Computed values

r²SCAN gives tungsten on the chromium site (WCr) in monoclinic Cr$_2$K$_2$O$_7$ [#15] (substituted fraction x = 1/8) a substitutional energy of -1.59 eV. PET-MAD-S 1.6 (machine-learned potential) predicts that Sc substituting for Zr (8-fold site) in Zr5Ge4 [P63/mcm] (1 in 20) has a substitutional energy of 0.13 eV. r²SCAN predicts that nitrogen on the carbon site (NC) in hexagonal Zr$_3$MgC$_2$ [#194] (substituted fraction x = 1/12) has a substitutional energy of -1.87 eV. SevenNet-0 (machine-learned potential) gives N substituting for As (site 6 of 6) in In5GaAs6 [P3m1] (1 in 18) a substitutional energy of 1.62 eV. PET-OMat-S (machine-learned potential) predicts that zinc on the gallium site (ZnGa) (next to 2 As and 2 Bi) in monoclinic Ga$_4$As$_3$Bi [#5] (substituted fraction x = 1/24) has a substitutional energy of 0.19 eV. r²SCAN gives zinc on the germanium site (Zn$_\text{Ge}$) in cubic V$_6$GeSb [#200] (substituted fraction x = 1/4) a substitutional energy of 1.92 eV. PET-OMat-S (machine-learned potential) gives thallium on the cadmium site (TlCd) in orthorhombic SnCd$_2$O$_4$ [#55] (substituted fraction x = 1/8) a substitutional energy of 1.40 eV. PET-OMat-S (machine-learned potential) predicts that molybdenum on the vanadium site (Mo$_\text{V}$) (8-fold site) in hexagonal V$_5$CAs$_3$ [#193] (substituted fraction x = 1/20) has a substitutional energy of 0.87 eV. GGA-PBEsol predicts that lanthanum on the hafnium site (LaHf) (4-fold site) in tetragonal Hf$_3$Ge$_2$ [#127] (substituted fraction x = 1/18) has a substitutional energy of 1.88 eV. SCAN gives Au substituting for Fe in Fe2Al3Si [Fd-3m] (1 in 8) (remark: doubtful: it includes the strain energy of another functional's geometry) a substitutional energy of 0.20 eV. PET-OMAD-S (machine-learned potential) gives tellurium on the chlorine site (TeCl) in monoclinic Sr$_3$SiCl$_2$ [#12] (substituted fraction x = 1/10) a substitutional energy of 0.86 eV. HSE predicts that lead on the aluminum site (PbAl) (site 3 of 3) in tetragonal Al$_3$GaSc$_2$N$_6$ [#99] (substituted fraction x = 1/12) has a substitutional energy of 7.22 eV. r²SCAN+D3(BJ)-ATM+SOC gives indium on the zirconium site (InZr) (site 1 of 2) in trigonal ZrHfSe$_2$Te$_2$ [#156] (substituted fraction x = 1/6) (remark: doubtful: it includes the strain energy of another functional's geometry) a substitutional energy of 3.13 eV. r²SCAN predicts that copper on the molybdenum site (CuMo) in hexagonal Ir$_3$Mo [#194] (substituted fraction x = 1/6) has a substitutional energy of 1.54 eV. rSCAN gives indium on the titanium site (InTi) in Cu3Au-type Ir$_3$Ti (substituted fraction x = 1/8) (remark: doubtful: it includes the strain energy of another functional's geometry) a substitutional energy of 3.28 eV. LAK predicts that Bi substituting for Ge (next to 4 Si) in SiGe [Imm2] (1 in 16) has a substitutional energy of 2.03 eV. PET-OMat-S (machine-learned potential) predicts that yttrium on the hafnium site (YHf) (13-fold site) in tetragonal AuRhHf$_4$ [#123] (substituted fraction x = 1/16) has a substitutional energy of 0.85 eV. r²SCAN+rVV10 gives nitrogen on the oxygen site (NO) (5-fold site) in monoclinic NiSr$_2$PoO$_6$ [#12] (substituted fraction x = 1/18) a substitutional energy of 4.55 eV. HSE predicts that nitrogen on the carbon site (NC) (site 2 of 2) in monoclinic NbZr$_5$C$_6$ [#12] (substituted fraction x = 1/18) has a substitutional energy of -1.83 eV. rSCAN gives gold on the tantalum site (AuTa) in B-Ta$_2$O$_5$ (substituted fraction x = 1/12) (remark: doubtful: it includes the strain energy of another functional's geometry) a substitutional energy of 12.61 eV. GGA-PBEsol predicts that cadmium on the aluminum site (CdAl) (next to 6 Al and 8 Ni) in tetragonal Al$_4$CuNi$_2$Pt [#99] (substituted fraction x = 1/16) has a substitutional energy of 1.43 eV. rMS-RPBEl predicts that bismuth on the tellurium site (BiTe) in tetragonal UAsTe [#129] (substituted fraction x = 1/8) (remark: doubtful: it includes the strain energy of another functional's geometry) has a substitutional energy of 1.25 eV. DFT-LDA predicts that germanium on the silicon site (GeSi) (site 7 of 10) in triclinic Sn$_2$Si$_5$ [#1] (substituted fraction x = 1/20) (remark: doubtful: it includes the strain energy of another functional's geometry) has a substitutional energy of -0.02 eV. DFT-LDA predicts that iridium on the hafnium site (IrHf) in CdI2-type HfTe$_2$ (substituted fraction x = 1/9) (remark: doubtful: it includes the strain energy of another functional's geometry) has a substitutional energy of 2.53 eV. r²SCAN+rVV10 gives Ti substituting for Cu in CuBC4N4 [P-43m] (1 in 4) a substitutional energy of -0.48 eV. SOGGA11 predicts that selenium on the nitrogen site (SeN) in rhombohedral Nb$_5$C$_4$N [#166] (substituted fraction x = 1/4) (remark: doubtful: it includes the strain energy of another functional's geometry) has a substitutional energy of 2.99 eV. r²SCAN predicts that Hg substituting for Cd (site 1 of 3) in Cd3Zn3Se2Te4 [P3m1] (1 in 12) has a substitutional energy of 0.84 eV. SG4 predicts that arsenic on the nitrogen site (AsN) (site 8 of 8) in rhombohedral ScYN$_2$ [#160] (substituted fraction x = 1/24) has a substitutional energy of 3.27 eV. r²SCAN+SOC predicts that aluminum on the silicon site (AlSi) (site 1 of 2) in trigonal WNb$_3$Si$_2$C$_6$ [#156] (substituted fraction x = 1/6) has a substitutional energy of -0.56 eV. r²SCAN predicts that Si-site Sb (SbSi) (site 1 of 2) in monoclinic La1 O5 Si1 Y1 [Pc, monoclinic] (sublattice concentration 1/4) has a substitutional energy of 7.04 eV. SevenNet-l3i5 (machine-learned potential) predicts that Ru substituting for Co in BaCoGa6 [P4/mmm] (1 in 4) has a substitutional energy of -0.27 eV. MACE-MPA-0 (machine-learned potential) predicts that niobium on the titanium site (NbTi) in GaTi$_2$N MAX phase (substituted fraction x = 1/16) has a substitutional energy of 1.06 eV.